First-principles data

Formula, Case, Theory, Remark, Result
O interstitial in an amorphous In-Ga mixed oxide (In:Ga = 2:1 by moles of metal), "averaged over sites, Fermi level at E_C, chemical potential from ½O2", r2SCAN, "a learned potential made the glass; not checked against measurements, and a related check on crystals missed", E_f (q = -2) -0.52 eV
CH3O(ads) on CO-precovered Mo(110) with a CO areal density of 7.1 × 10^14 cm⁻², A = 1.12 nm², rev-vdW-DF2, this method missed its lab check on clean surfaces, "ΔE_f (vs. CH4(g), H2O(g), H2(g)) -0.52 eV; E_ads − E_ads(clean surface), positive if weaker 0.01 eV"
interstitial H near the interface of Si3N4 on Si(111), "0.6 Å into the amorphous Si3N4 from interface 1, bonded to 1 N at charge +1, bonded to 1 Si at charge -1, Fermi level at the VBM of Si, against H2 molecules", r2SCAN, one site in one model; its depth differs with its charge; not checked against measurements, E_f (q = +1) -1.46 eV
near-interface N vacancy in Al2O3/Al0.25Ga0.75N(0001), "0.9 Å into the Al0.25Ga0.75N from interface 2, the N face, (000-1), of Al0.25Ga0.75N against Al2O3, at a site bonded to 1 Al + 3 Ga, Fermi level at the VBM of Al0.25Ga0.75N, against N2 molecules", r2SCAN, one site in one model; the defect moves or rebonds away from this site; includes a wider rearrangement of the stack; not converged with the cell's size; not checked against measurements, E_f (q = +3) -0.44 eV
H_i near the a-Al2O3/a-SiO2 interface, "z = 3.0 Å into a-Al2O3 (z = 0 at interface 1), nearest bonded atoms 1 O at q = +1 and 2 Al at q = -1, ε_F = ε_VBM of a-Al2O3, μ set by molecular H2", r2SCAN, one site in one model; not checked against measurements, E_f (q = -1) 3.55 eV
Rh(CH2CHCH2)(CO) on Al/Rh-terminated RhAl(110) with 4.9 preadsorbed AlCl per nm², A = 1.01 nm², RPBE//rev-vdW-DF2, the same calculation in rev-vdW-DF2 missed its lab check on clean surfaces; an adsorbed state may be short-lived, "formation energy referenced to solid Rh and gas-phase CH4, H2O and H2 4.87 eV; E_ads − E_ads(clean surface), positive if weaker 0.33 eV"
single aluminum vacancy near the interface of fully strained Al0.5Ga0.5N on (0001)-oriented GaN, "3.5 Å into the Al0.5Ga0.5N from interface 2, the N face, (000-1), of GaN against Al0.5Ga0.5N, at a site bonded to 4 N, Fermi level at the VBM of GaN, against fcc Al", HSE06, one site in one model; the defect moves or rebonds away from this site; not converged with the cell's size; a hybrid's energy for a metal is a doubtful reference; not checked against measurements, E_f (q = +4) 7.70 eV; E_f (q = +3) 7.59 eV
Al(dmap)(CH3) adsorbed on Al/Ni-terminated NiAl(110) precovered with 3.2 Al(CH3) per nm², "0.94 nm² cell, dmap: 1-dimethylamino-2-propoxide", r²SCAN+rVV10//rev-vdW-DF2, the same calculation in rev-vdW-DF2 missed its lab check on clean surfaces, "energy of formation from Al(s), CH4(g), H2O(g), NH3(g) and H2(g) 2.37 eV; E_ads − E_ads(clean surface), positive if weaker 0.14 eV"
self-trapped holes (a peroxide at charge +2) in amorphous In-Zn oxide (In:Zn = 5:1), "on atoms within a few Å of an O site at the top of the valence band, originally bonded to In at 2.16 Å, In at 2.16 Å, In at 2.25 Å, In at 2.49 Å, Fermi level at the conduction band minimum, against the perfect film", DD-PBE0, "a learned potential made the glass; not checked against measurements, and a related check on crystals missed; one site in one model", E_f (q = +2) 2.76 eV
O vacancy near the interface of amorphous HfO2 on monolayer WSe2, "within amorphous HfO2 at 2.0 Å from interface 1, bonded neighbors of site: 3 Hf, E_F − E_V(monolayer WSe2) = 0, vs. molecular O2", r²SCAN+rVV10, one site in one model; not checked against measurements, E_f (q = +1) 5.47 eV; E_f (q = 0) 6.86 eV
adsorbed Ni(CH2CHCH) on Al-terminated Ni2Al3(10-11), -, rev-vdW-DF2, this method missed its lab check, formation energy referenced to solid Ni and gas-phase CH4 and H2 1.96 eV
near-interface O vacancy in Al2SiO5/GaN(0001), "3.3 Å into the amorphous Al2SiO5 from interface 2, the N face, (000-1), of GaN against Al2SiO5, at a site bonded to 1 Al + 1 Si, Fermi level at the VBM of GaN, against O2 molecules", r2SCAN, one site in one model; a nearby site is lower; a lower state of another sort isn't counted; includes a wider rearrangement of the stack; a lower structure may be missing; not checked against measurements, E_f (q = +2) 1.95 eV
interstitial O defect in the near-interface region of an amorphous Al2O3/monolayer MoS2 stack, "5.5 Å into the amorphous Al2O3 from interface 1, bonded to 2 Al + 1 O at charge +1, bonded to 3 Al at charge -2, Fermi level at the VBM of monolayer MoS2, against O2 molecules", r²SCAN+rVV10, one site in one model; not checked against measurements, E_f (q = +1) 0.41 eV; E_f (q = 0) 0.23 eV
atomic H adsorbed on Si-terminated NiSi2(111) precovered with 10.4 Si per nm², 1.15 nm² cell, optB88-vdW//rev-vdW-DF2, the same calculation in rev-vdW-DF2 missed its lab check on clean surfaces, "ΔE_f (vs. H2(g)) -0.58 eV; E_ads − E_ads(clean surface), positive if weaker -0.28 eV"
N substituting for O near the a-Al2O3/a-InGaZn4O7 interface, "2.2 Å into the amorphous InGaZn4O7 from interface 1, at a site bonded to 4 Zn, Fermi level at the VBM of amorphous InGaZn4O7, against N2 molecules and O2 molecules", r2SCAN, one site in one model; includes a wider rearrangement of the stack; not converged with the cell's size; not checked against measurements, E_f (q = +3) 3.47 eV; E_f (q = +2) 3.83 eV
an O vacancy holding one H in amorphous In-W oxide (In:W = 5:1), "mean over 4 sites with 3 In around the site, Fermi level at the conduction band minimum, against ½O2 and ½H2", HSE06, "a learned potential made the glass; not checked against measurements; single trapped electrons weren't searched, and may be lower in hybrids", E_f (q = +1) 3.04 eV